When a Ga atom (neighbours O at 1.89, 1.95, 1.95, 1.99 and 2.02 Å; nearest metal Ga at 2.92 Å; 1.82 Å from the defect) at an O vacancy (charge +2; the missing O was bonded to 3 Ga; nearest metals Ga at 1.8 Å, Ga at 1.9 Å, Ga at 2.6 Å, Ga at 3.2 Å and Ga at 3.3 Å) in amorphous Ga-Zn-O with Ga:Zn = 5:1 is calculated with HSE06 on r2SCAN geometries (remark: such values missed their lab check; a learned potential made the glass; includes a lasting rearrangement of the glass), the ⁷¹Ga NMR quadrupolar coupling parameter C_Q is 30.1 MHz and the asymmetry parameter η of the electric field gradient tensor is 0.59.

We ran r2SCAN on a Ga atom (bonded to 4 O; 3.28 Å from the defect) at an O vacancy holding one H (charge +1; as H on metal; the missing O was bonded to 1 In, 1 Ga and 1 Zn; nearest metals Ga at 1.9 Å, In at 2.2 Å, Zn at 2.2 Å, Ga at 3.4 Å and Ga at 3.6 Å) in non-crystalline In–Ga–Zn oxide with [In]:[Ga]:[Zn] = 1:4:1 (remark: such values missed their lab check; a learned potential made the glass) and found that its ⁷¹Ga NMR quadrupolar coupling parameter C_Q is 17.3 MHz and its asymmetry parameter η of the electric field gradient tensor is 0.29.

We ran r2SCAN with semicore states on a Ga atom (bonded to 5 O at 1.87 to 2.01 Å) in amorphous In-Ga-Zn oxide (In:Ga:Zn = 1:3:2) (defect-free, quenched sample 6) (remark: such values missed their lab check; a learned potential made the glass) and found that its ⁷¹Ga NMR quadrupolar coupling parameter C_Q is 9.8 MHz.

When a Ga atom (neighbours O at 1.80, 1.81, 2.03 and 2.03 Å; nearest metal Ga at 2.76 Å; 2.16 Å from the defect) at an O vacancy (charge +2; the missing O was bonded to 3 Ga; nearest metals Ga at 2.2 Å, Ga at 2.3 Å, Ga at 2.3 Å, Ga at 3.4 Å and In at 3.4 Å) in amorphous In-Ga oxide (In:Ga = 1:5) is calculated with r2SCAN (remark: such values missed their lab check; a learned potential made the glass), the ⁷¹Ga NMR quadrupolar coupling parameter C_Q is -44.9 MHz and the asymmetry parameter η of the electric field gradient tensor is 0.55.

We ran LAK on r2SCAN geometries on a Ga atom (bonded to 4 O; 3.06 Å from the defect) at interstitial H (charge -1; as a hydroxyl; nearest metals In at 2.6 Å, In at 2.6 Å, In at 2.7 Å, Ga at 3.1 Å and In at 3.1 Å) in non-crystalline In–Ga–Zn oxide with [In]:[Ga]:[Zn] = 4:1:1 (remark: such values missed their lab check; a learned potential made the glass; metals trap two of the electrons, and in HSE06 such forms are almost never as stable as charge +1; includes a lasting rearrangement of the glass) and found that its ⁷¹Ga NMR quadrupolar coupling parameter C_Q is 11.6 MHz.

We ran HSE06 on r2SCAN geometries on a Ga atom (bonded to 6 O; 2.71 Å from the defect) at interstitial H (charge +1; as a hydroxyl; nearest metals Ga at 2.3 Å, Ga at 2.4 Å, Ga at 2.7 Å, Ga at 2.7 Å and Ga at 3.0 Å) in amorphous form of Ga2O3 (remark: such values missed their lab check; a learned potential made the glass; the sign means little, as η is near 1) and found that its ⁷¹Ga NMR quadrupolar coupling parameter C_Q is 13.0 MHz.

We ran r2SCAN on a Ga atom (bonded to 4 O; 3.34 Å from the defect) at an O vacancy (charge +2; the missing O was bonded to 3 In and 1 Ga; nearest metals In at 2.4 Å, Ga at 2.5 Å, In at 2.5 Å, In at 2.6 Å and Ga at 3.3 Å) in amorphous In-Ga-O with In:Ga = 2:1 (remark: such values missed their lab check; a learned potential made the glass; includes a lasting rearrangement of the glass; the sign means little, as η is near 1) and found that its ⁷¹Ga NMR quadrupolar coupling parameter C_Q is 19.1 MHz and its asymmetry parameter η of the electric field gradient tensor is 0.94.

When a Ga atom (bonded to 5 O; 3.97 Å from the defect) at interstitial H (charge -1; as H on metal; nearest metals Ga at 1.6 Å, In at 1.9 Å, Ga at 2.9 Å, Ga at 3.3 Å and In at 3.6 Å) in amorphous In-Ga oxide (In:Ga = 1:2) is calculated with LAK on r2SCAN geometries (remark: such values missed their lab check; a learned potential made the glass; usually not the lowest form at this charge), the ⁷¹Ga NMR quadrupolar coupling parameter C_Q is 12.9 MHz.

We ran r2SCAN on a Ga atom (bonded to 4 O; 2.62 Å from the defect) at interstitial H (charge +1; as a hydroxyl; nearest metals Ga at 2.5 Å, Ga at 2.6 Å, Ga at 2.6 Å, Zn at 2.7 Å and In at 2.8 Å) in non-crystalline In–Ga–Zn oxide with [In]:[Ga]:[Zn] = 2:3:1 (remark: such values missed their lab check; a learned potential made the glass) and found that its ⁷¹Ga NMR quadrupolar coupling parameter C_Q is -13.7 MHz and its asymmetry parameter η of the electric field gradient tensor is 0.12.

We ran r2SCAN on a Ga atom (bonded to 4 O; 3.05 Å from the defect) at interstitial H (charge +1; as a hydroxyl; nearest metals In at 2.7 Å, In at 2.8 Å, Zn at 2.8 Å, Zn at 2.8 Å and Ga at 3.1 Å) in non-crystalline In–Ga–Zn oxide with [In]:[Ga]:[Zn] = 2:1:3 (remark: such values missed their lab check; a learned potential made the glass; includes a lasting rearrangement of the glass; the sign means little, as η is near 1) and found that its ⁷¹Ga NMR quadrupolar coupling parameter C_Q is 12.7 MHz and its asymmetry parameter η of the electric field gradient tensor is 0.95.

We ran HSE06 on r2SCAN geometries on a Ga atom (with a share of the trapped electrons; neighbours O at 1.87, 1.88 and 1.95 Å; nearest metal Zn at 2.39 Å; 1.68 Å from the defect) at an O vacancy (charge 0; the missing O was bonded to 2 Ga and 1 Zn; nearest metals Ga at 1.7 Å, Zn at 1.9 Å, Ga at 2.9 Å, Ga at 3.0 Å and Ga at 3.6 Å) in amorphous Ga-Zn-O with Ga:Zn = 1:1 (remark: such values missed their lab check; a learned potential made the glass; includes a lasting rearrangement of the glass) and found that its ⁷¹Ga NMR quadrupolar coupling parameter C_Q is 22.2 MHz and its asymmetry parameter η of the electric field gradient tensor is 0.87.

When a Ga atom (bonded to 4 O; 3.26 Å from the defect) at interstitial H (charge -1; as a hydroxyl; nearest metals Ga at 2.3 Å, Ga at 2.6 Å, In at 2.6 Å, Ga at 2.7 Å and In at 2.7 Å) in amorphous In-Ga-O with In:Ga = 1:1 is calculated with r2SCAN (remark: such values missed their lab check; a learned potential made the glass; metals trap two of the electrons, and in HSE06 such forms are almost never as stable as charge +1; includes a lasting rearrangement of the glass), the ⁷¹Ga NMR quadrupolar coupling parameter C_Q is 18.2 MHz and the asymmetry parameter η of the electric field gradient tensor is 0.46.

When a Ga atom (bonded to 4 O; 3.74 Å from the defect) at an O vacancy with one H 2.3 Å away (charge -1; as H on metal; the missing O was bonded to 2 Ga and 1 Zn; the metals nearest to the vacant site are Zn at 1.2 Å, Ga at 1.7 Å, Ga at 2.5 Å, Ga at 3.0 Å and Ga at 3.1 Å) in amorphous Ga-Zn-O with Ga:Zn = 2:1 is calculated with HSE06 on r2SCAN geometries (remark: such values missed their lab check; a learned potential made the glass; metals trap two of the electrons), the ⁷¹Ga NMR quadrupolar coupling parameter C_Q is -7.1 MHz.

When a Ga atom (bonded to 4 O; 3.69 Å from the defect) at an O vacancy with one H 2.2 Å away (charge -1; as H on metal; the missing O was bonded to 2 Ga and 1 Zn; the metals nearest to the vacant site are Ga at 1.6 Å, Ga at 1.6 Å, Zn at 2.1 Å, Ga at 3.2 Å and Zn at 3.4 Å) in melt-quenched amorphous InGaZnO4 (quench rate 3 K/ps) is calculated with LAK on r2SCAN geometries (remark: such values missed their lab check; a learned potential made the glass; metals trap two of the electrons, and in HSE06 such forms are almost never as stable as charge +1), the ⁷¹Ga NMR quadrupolar coupling parameter C_Q is -20.4 MHz.

When a Ga atom (bonded to 5 O; 2.55 Å from the defect) at an O vacancy holding one H (charge +1; as H on metal; the missing O was bonded to 1 In, 1 Ga and 2 Zn; nearest metals In at 2.0 Å, Zn at 2.1 Å, Zn at 2.3 Å, Ga at 2.5 Å and In at 3.6 Å) in non-crystalline In–Ga–Zn oxide with [In]:[Ga]:[Zn] = 3:2:1 is calculated with r2SCAN (remark: such values missed their lab check; a learned potential made the glass; includes a lasting rearrangement of the glass), the ⁷¹Ga NMR quadrupolar coupling parameter C_Q is -14.6 MHz and the asymmetry parameter η of the electric field gradient tensor is 0.36.

We ran r2SCAN on a Ga atom (bonded to 4 O; 3.90 Å from the defect) at an O vacancy holding one H (charge -1; as H on metal; the missing O was bonded to 1 Ga and 2 Zn; nearest metals Zn at 1.3 Å, Zn at 2.0 Å, Ga at 2.7 Å, Ga at 3.2 Å and Ga at 3.4 Å) in amorphous Ga-Zn-O with Ga:Zn = 1:2 (remark: such values missed their lab check; a learned potential made the glass; metals trap two of the electrons, and in HSE06 such forms are almost never as stable as charge +1) and found that its ⁷¹Ga NMR quadrupolar coupling parameter C_Q is 10.2 MHz and its asymmetry parameter η of the electric field gradient tensor is 0.87.